Computed values

| formula | space group | case | functional | remark | result |
|---|---|---|---|---|---|
| interstitial Mn inside the layer in free-standing monolayer 2H-WS2 | - | - | r²SCAN+rVV10 with spin–orbit coupling | the same atoms are lower as another defect; such values missed their lab check | transition level ε(2-/-) measured from the VBM 2.32 eV; transition level ε(2-/-) measured down from the CBM -0.61 eV; absolute (-1/-2) transition level (vacuum level = 0) -3.40 eV |
| surface reaction CH$_{3}$CH$_{2}$CHCH* → CH$_{3}$CHCHCH* + H* on the Si-terminated PtSi(011) surface (axes b < a < c) | - | - | optB88-vdW//rev-vdW-DF2 | not checked against measurements | reaction energy at infinite separation of the adsorbed species -0.62 eV |
| monoclinic HfO$_{2}$ | - | $\mathrm{N_{i}}$-$\mathrm{H_{i}}$, charge +1, spin 1/2, about C1 symmetry, nucleus: Hf with 7 O at 2.07 to 2.29 Å and 1 N at 2.69 Å, 2.69 Å from the atom with the most spin | HSE06 | this charge is never the stable one | Voronoi atomic spin population ρ -0.002 electrons; d contribution to the site's PAW-sphere spin magnetisation -0.002 electrons |
| CuAl$_{2}$ | I4/mcm | point defect $\mathrm{Ti_{Al}}$ | PBEsol | not checked against measurements | defect formation energy relative to the lowest-energy Ti site at the Cu-rich limit where a native defect becomes spontaneous 0.00 eV; defect formation energy relative to the lowest-energy Ti site at the Al-rich limit where a native defect becomes spontaneous 0.00 eV; formation energy relative to the most stable Ti site, at the midpoint of the chemical potential range 0.00 eV |
| Ga$_{2}$O$_{3}$ (amorphous) | - | O atom (bonded to 3 Ga; 2.94 Å from the defect) at an O vacancy holding one H (charge -1; as H on metal; the missing O was bonded to 3 Ga; nearest metals Ga at 1.5 Å, Ga at 1.7 Å, Ga at 2.2 Å, Ga at 2.9 Å and Ga at 3.4 Å) | HSE06 on r²SCAN geometries | such values missed their lab check; a learned potential made the glass; metals trap two of the electrons, and in HSE06 such forms are almost never as stable as charge +1; includes a lasting rearrangement of the glass | ¹⁷O quadrupole coupling C_Q (eQV_zz/h) 5.80 MHz |
| aqueous Si(OSiH$_{3}$)F$_{2}$-OSiH$_{3}$ + H$_{2}$O$_{2}$ reaction (Si–O cleaved, etchant O–O bond preserved, SiO$_{2}$ cluster model) | - | plus 3 explicit H2O, etchant conc. 1 M, proceeding associatively | ωB97M-V/C-PCM//B3LYP-D4 | this method missed its lab check; in ωB97M-V/SMD it lies below a neighboring minimum, so is no barrier from that side | relative Gibbs energy of TS1 (Si-O bond forming and H transfer, 25 °C, separated reactants taken as zero) 57.8 kJ/mol |
| amorphous Si3N4 with 4.3 NH2 and 4.3 NH per nm², carrying the product of N-H* + RuCp2 → N-Ru(C5H5)* + CpH | - | reaction Ru(C5H5)* + H2 → RuH* + CpH, lateral cell area 1.16 nm², under 10 Pa of gas | transition-state theory on HSE06-D3(BJ)//r²SCAN+rVV10 | not checked against measurements; from a constrained structure, not a true saddle; its edge-sharing tetrahedra may be unusually reactive; one patch of a glass that a learned potential made; the reference surface relaxed to a lower form; the slab has a lower form; the surface rearranged as it relaxed; with estimated vibrations | log10(r$_{net}$ / s⁻¹) per site at 150 °C, competing reactions neglected -26.1; log10(r$_{net}$ / s⁻¹) per site at 250 °C, competing reactions neglected -19.8; log10(r$_{net}$ / s⁻¹) per site at 350 °C, competing reactions neglected -15.5; log10(r$_{net}$ / s⁻¹) per site at 450 °C, competing reactions neglected -12.5 |
| In-Ga-Zn oxide (amorphous, 4:1:1 metal atomic ratio) | - | In atom (bonded to 5 O; to 6 O without the defect; 2.60 Å from the defect) at an O vacancy (charge +2; the missing O was bonded to 3 In and 1 Ga; nearest metals Ga at 2.1 Å, In at 2.5 Å, In at 2.5 Å, In at 2.6 Å and Zn at 2.8 Å) | r2SCAN | not checked against measurements; a learned potential made the glass; without the cell's charged background, about 0.2 eV higher per unit of positive charge; with the core hole its sign may differ | initial-state indium 1s core-electron binding energy minus its mean value in the film without defects 0.40 eV; ΔE$_{B}$(In 1s, initial state) with respect to the same site in the defect-free cell 0.49 eV |
| AsH$_{3}$ on an unpassivated Ge(100) wafer surface, p(2×2) with buckled dimers | - | coverage 0.78 per nm², reacted: split into AsH2 (on Ge) and H (on Ge), 1 As-H bond opened | rev-vdW-DF2//r²SCAN+rVV10 | the same calculation in r2SCAN+rVV10 missed its lab check; other products may be lower | reactive adsorption energy from the gas (negative if exothermic) -1.22 eV |
| the gas-phase addition WOCl4 + CH3OH → W(CH3O)(OH)Cl4 | - | - | transition-state theory with Eckart tunneling on CCSD(T)//ωB97X-D3(BJ) (ωB97X-V for some structures) | not checked against measurements; may be far slower at low pressure; its basis overbinds saddles with such heavy atoms, so the barrier is probably too low | decadic logarithm of the reaction rate constant in cm³ per molecule per second at 100 °C in the high-pressure limit -23.9; decadic logarithm of the reaction rate constant in cm³ per molecule per second at 200 °C in the high-pressure limit -22.0; decadic logarithm of the reaction rate constant in cm³ per molecule per second at 300 °C in the high-pressure limit -20.7; decadic logarithm of the reaction rate constant in cm³ per molecule per second at 400 °C in the high-pressure limit -19.7 |
| gaseous Pd(PF3)2⁺ | - | doublet, cation of: bis(trifluorophosphine)palladium | ωB97X-D3(BJ) | - | Hirshfeld atomic charge of Pd 0.54 e; Hirshfeld charge on each trifluorophosphine ligand 0.23 e; unpaired spin population on palladium from Hirshfeld analysis 0.87; Hirshfeld spin population on each trifluorophosphine ligand 0.06 |
| gas-phase dissociative electron attachment e⁻ + Hf(EtCp)(NMe2)2 → Hf(NMe2)2⁻ + EtCp | - | - | B2GP-PLYP-D3(BJ)//ωB97X-D3(BJ) | not checked against measurements | thermodynamic energy threshold E$_{thr}$ at 0 K 4.39 eV |
| InAl7N8 | Cm | Mg on In's site, an ordered alloy | HSE06 | the host's gap may be too narrow; not checked against measurements | acceptor ionization energy (-/0) 0.65 eV; transition level ε(-/0) measured down from the CBM 3.90 eV |
| heavily doped Ge (Fd-3m) with P substituting for 0.463% of the host atoms (2.0×10²⁰ cm⁻³) | - | periodic neutral impurities, r2SCAN lattice of the undoped host, spin-orbit coupling neglected, conduction band minimum taken at the L point | r2SCAN | not checked against measurements | shift of the lowest split CBM level upon doping -0.084 eV; lowest-sublevel spectral weight of the split conduction band minimum (CBM) 24 %; doping-induced shift of the second-lowest level of the split conduction band edge -0.022 eV; spectral weight of the second-lowest CBM-derived level 74 % |
| reduced-density amorphous InGaZnO$_{4}$ (ρ = 5.24 g cm⁻³) | - | O atom (bonded to 2 Ga and 1 Zn; 3.84 Å from the defect) at interstitial H (charge +1; as a hydroxyl; nearest metals Ga at 2.5 Å, Zn at 2.7 Å, In at 2.9 Å, Ga at 3.0 Å and In at 3.0 Å) | r2SCAN | such values missed their lab check; a learned potential made the glass | ¹⁷O quadrupole coupling C_Q (eQV_zz/h) 5.82 MHz; EFG tensor asymmetry 0.51 |
| an O vacancy near the interface of SiO2 on Si(111) | - | 5.6 Å into the amorphous SiO2 from interface 2, at a site bonded to 2 Si | HSE06 | one site in one model | net spin polarization N↑ − N↓ in charge state +2 0.00 μ_B; shortest distance between Si atoms on opposite sides of the vacancy, charge state +2 4.66 Å |